- substrate-free film comprising 5 (111) cation planes of the cubic HfO2 crystal (P-43m), at -4.5% biaxial strain, bare, held to its symmetry: r²SCAN+rVV10 (remark: not checked against measurements; keeps its phase only while its symmetry is held) ⟨dM–O⟩ for μ_3-O at the negative polar surface 2.16 angstrom, Bader charge averaged over O atoms bound to 3 cations on the face with negative polarization charge -1.34 e, ⟨dM–O⟩ for μ_4-O at the negative polar surface 2.19 angstrom, Bader charge averaged over O atoms bound to 4 cations on the face with negative polarization charge -1.34 e
- Hf-doped SrTiO3 perovskite (1 Hf replacing Ti per 8 f.u.), stress-free, space group R3, pseudocubic axes a ≤ b ≤ c: r²SCAN+rVV10 (remark: not checked against measurements; the cell is polar, so this may be a frozen ferroelectric's response; omits the quantum motion that keeps real SrTiO3 non-polar; includes local shifts around the defects) ionic polarization calculated from formal charges 14.1 μC cm⁻²
- the reaction Ti(Cp)* + H* → Ti* + CpH* on Si-terminated TiSi(210) (axes b < c < a): harmonic transition-state theory on rev-vdW-DF2 (remark: this method missed its lab check on barriers; a lower minimum lies just before the saddle; only an estimate, as no saddle converged) common logarithm of the rate constant of the forward reaction in s⁻¹ per site, at 200 °C and unit coverages -16.9, common logarithm of the rate constant of the forward reaction in s⁻¹ per site, at 300 °C and unit coverages -11.5, common logarithm of the rate constant of the forward reaction in s⁻¹ per site, at 400 °C and unit coverages -7.8
- RuAl (space group Pm-3m), free-standing 1.05 nm thick (110) film, 5 atomic layers, with 7.9 H atoms/nm² adsorbed in an ordered layer on the top face: PBEsol on rescaled r²SCAN geometries (remark: functionals differ widely on its moments) electronic density of states D(EF) per atom of the conducting material 0.830 states/(eV atom)